{"formula": "Ta4MoS3Se7", "sg": "R3m, no. 160", "case": "neutral V_Se defect (site 6 of 7), relative to the pure elements, supercell of 45 atoms", "xc": "rev-vdW-DF2", "remark": "doubtful: it includes the strain energy of another functional's geometry", "formation energy [eV]": 2.85}
{"formula": "W2NiIr3Co2", "sg": "Pm, no. 6", "xc": "MACE-MPA-0 (machine-learned potential)", "volume [Å³/atom]": 13.4}